With DFT-LDA, we obtain for Hf4Pb4C5Ge3 [P3m1] a DOS within ~0.4 eV of EF of 0.442 states/eV per atom. Calculations on Ti7CN6 [R-3m] (+2.4% axial strain in the [0001] direction) with GGA-PBE yield a DOS within ~0.4 eV of EF of 0.410 states/eV per atom, an elastic strain energy of 6.914 meV atom⁻¹ and a uniaxial stress (+ tensile, − compressive) of 9.763 GPa. Calculations on NbW3S4Se4 [Pm] (-0.75% axial strain in the [010] direction) with r²SCAN+D3(BJ) yield a DOS within ~0.4 eV of EF of 0.234 states/eV per atom, an elastic strain energy of 0.736 meV atom⁻¹ and a uniaxial stress (+ tensile, − compressive) of -1.564 GPa. Calculations on W2CrO9 [P4/mmm] with LAK yield a DOS within ~0.4 eV of EF of 0.297 states/eV per atom and a maximum atom-resolved spin moment of 1.501 Bohr magnetons. Calculations on HfTaNbZrO8 [Cmm2] (lattice parameters set to HfTaNbTiO8 values) with GGA-PBE (remark: doubtful) yield a DOS within ~0.4 eV of EF of 0.492 states/eV per atom. Calculations on MoVSe4 [Pc] with DFT-LDA yield a DOS within ~0.4 eV of EF of 0.769 states/eV per atom, a spin polarization P close to the Fermi level of 23.28 % and a maximum atom-resolved spin moment of 1.331 Bohr magnetons. Calculations on a two-dimensional crystal of NaF2 with MS2 (remark: doubtful) yield a DOS within ~0.4 eV of EF of 0.205 states/eV per atom. With r²SCAN, we obtain for Ge3Si8C [Cm] (-3% axial strain in the [100] direction) a DOS within ~0.4 eV of EF of 0.063 states/eV per atom, an elastic strain energy of 5.015 meV atom⁻¹ and a uniaxial stress (+ tensile, − compressive) of -2.605 GPa. Calculations on NaNb4O5F [P4/mmm] (+1% (001) biaxial strain) with GGA-PBEsol yield a DOS within ~0.4 eV of EF of 0.241 states/eV per atom, an elastic strain energy of 3.659 meV atom⁻¹ and a mean in-plane normal stress in the tension-positive convention of 4.894 GPa. With optB88-vdW, we obtain for TiHf2NbSe8 [Cmm2] a DOS within ~0.4 eV of EF of 0.508 states/eV per atom. With r²SCAN, we obtain for Mn3IrP [P-4m2] a DOS within ~0.4 eV of EF of 0.620 states/eV per atom and a maximum atom-resolved spin moment of 3.678 Bohr magnetons. Calculations on CuMnSeTe [Cm] with GGA-PBE yield a DOS within ~0.4 eV of EF of 0.330 states/eV per atom and a maximum atom-resolved spin moment of 4.089 Bohr magnetons.